Relaxed structures from a DFT study of Al on Si's site next to O on N's site in Si2N2O (Cmc21)

They can include metastable forms, forms that only their symmetry keeps from distorting, and reference structures, such as a clean host or a free molecule. Many lattices were held, and may come from another functional. Learned potentials proposed many of the starting structures, and made any amorphous part.

A supercell with the defect (1 Al, 63 N, 33 O and 63 Si atoms, charge -1, net moment 1 μB), relaxed in HSE06:
160
Lattice="4.4423 8.2515 -9.7118 -4.4423 -8.2515 -9.7118 -13.327 -2.7505 0" pbc="T T T"
N -1.952 -0.68 -18.67
Al -10.407 -0.858 -17.057
Si -11.79 -3.594 -16.979
Si -7.25 -0.863 -16.984
Si -1.583 -0.84 -16.999
O -13.362 -3.99 -16.765
O -8.766 -1.268 -16.78
N -2.543 -2.063 -16.251
N -11.45 -2.128 -16.22
N -6.276 -2.078 -16.231
N -6.903 0.668 -16.229
N -1.933 0.678 -16.244
Si -10.475 -4.672 -14.566
Si -7.324 -4.669 -14.569
Si -11.765 -1.936 -14.585
Si -5.997 -1.928 -14.555
Si -2.879 -1.911 -14.574
Si -10.458 0.825 -14.606
Si -7.314 0.818 -14.571
Si -1.565 0.834 -14.568
O -8.896 -4.363 -14.326
O -4.437 -1.594 -14.259
O -8.88 1.131 -14.302
O -0.008 1.153 -14.274
N -10.84 -6.185 -13.8
N -11.388 -3.439 -13.792
N -6.398 -3.435 -13.807
N -2.509 -3.419 -13.836
N -10.843 -0.682 -13.824
N -6.93 -0.688 -13.812
N -1.95 -0.673 -13.823
N -6.392 2.071 -13.812
N -2.504 2.075 -13.82
Si -2.895 -3.56 -12.169
Si -10.464 -0.832 -12.161
Si 1.59 4.668 -12.153
Si -10.474 -6.326 -12.128
Si -7.324 -6.332 -12.143
Si -11.77 -3.577 -12.132
Si -6.026 -3.589 -12.138
Si -7.316 -0.832 -12.147
Si -1.592 -0.808 -12.148
Si -6.022 1.926 -12.141
Si -2.876 1.939 -12.148
Si -1.564 4.675 -12.143
O -8.898 -6.642 -11.894
O -13.349 -3.879 -11.896
O -4.453 -3.928 -11.912
O -8.888 -1.15 -11.905
O -4.446 1.616 -11.901
O 0.011 4.358 -11.906
N -11.381 -7.575 -11.361
N -15.2 -7.478 -11.426
N -10.855 -4.824 -11.37
N -6.949 -4.827 -11.382
N -11.376 -2.072 -11.379
N -6.399 -2.08 -11.386
N -2.572 -2.025 -11.411
N -10.833 0.669 -11.384
N -6.928 0.67 -11.385
N -1.952 0.703 -11.392
N -6.398 3.43 -11.382
N -2.498 3.442 -11.386
N 1.986 6.166 -11.39
Si -14.496 -6.669 -10.039
Si -16.218 -10.194 -9.702
Si -11.679 -7.481 -9.667
Si -6.029 -7.428 -9.719
Si -10.471 -4.671 -9.704
Si -7.324 -4.677 -9.711
Si -11.752 -1.917 -9.711
Si -6.039 -1.928 -9.714
Si -2.905 -1.864 -9.714
Si -10.444 0.814 -9.718
Si -7.302 0.818 -9.713
Si -1.574 0.861 -9.721
Si -6.032 3.573 -9.704
Si -2.881 3.595 -9.713
Si -1.523 6.302 -9.714
Si 1.621 6.306 -9.721
O -4.466 -7.11 -9.49
O -8.895 -4.347 -9.476
O -4.476 -1.577 -9.46
O -8.873 1.142 -9.485
O 0.002 1.168 -9.479
O -4.455 3.908 -9.478
O 0.05 6.585 -9.503
O -13.265 -7.418 -9.296
O -15.358 -9.049 -9.005
N -6.95 -6.184 -8.96
N -6.404 -3.433 -8.96
N -2.433 -3.351 -8.982
N -6.958 -0.691 -8.953
N -1.974 -0.628 -8.963
N -6.374 2.049 -8.956
N -2.501 2.092 -8.958
N -6.991 4.777 -8.959
N -1.937 4.812 -8.952
N -11.217 -8.94 -8.92
N -10.828 -6.175 -8.94
N -11.384 -3.423 -8.947
N -10.823 -0.685 -8.948
N 1.99 4.812 -8.948
Si -10.452 -6.327 -7.267
Si -7.295 -6.325 -7.282
Si -11.762 -3.57 -7.276
Si -5.983 -3.578 -7.297
Si -2.81 -3.572 -7.317
Si -10.453 -0.829 -7.273
Si -7.311 -0.839 -7.278
Si -1.589 -0.805 -7.293
Si -6.016 1.913 -7.278
Si -2.871 1.936 -7.285
Si -1.545 4.661 -7.281
Si 1.583 4.66 -7.284
O -13.339 -3.881 -7.063
O -4.408 -3.872 -7.121
O 0.021 4.276 -7.075
O -8.871 -6.618 -7.028
O -8.882 -1.164 -7.03
O -4.439 1.6 -7.039
N -15.241 -7.509 -6.538
N -10.847 -4.817 -6.521
N -6.9 -4.821 -6.53
N -11.38 -2.064 -6.514
N -6.38 -2.077 -6.527
N -2.515 -2.034 -6.543
N -10.812 0.68 -6.518
N -6.932 0.664 -6.521
N -1.937 0.706 -6.53
N -6.41 3.404 -6.521
N -2.499 3.441 -6.526
Si -10.46 -4.672 -4.853
Si -7.305 -4.668 -4.866
Si -6.009 -1.922 -4.853
Si -2.864 -1.925 -4.869
Si -1.571 0.835 -4.857
Si -11.746 -1.911 -4.835
Si -10.457 0.828 -4.84
Si -7.311 0.823 -4.849
O -8.881 -4.349 -4.64
O -4.439 -1.604 -4.606
O -8.882 1.147 -4.606
O 0.002 1.151 -4.606
N -11.368 -3.424 -4.094
N -6.388 -3.43 -4.101
N -2.48 -3.424 -4.104
N -10.837 -0.668 -4.068
N -6.935 -0.684 -4.09
N -1.948 -0.674 -4.108
N -2.501 2.073 -4.1
Si -11.743 -3.56 -2.422
Si -10.452 -0.786 -2.376
Si -7.31 -0.833 -2.414
Si -1.567 -0.827 -2.44
O -13.319 -3.876 -2.197
O -8.88 -1.151 -2.176
N -11.381 -2.054 -1.665
N -6.377 -2.073 -1.67
N -1.969 0.672 -1.678
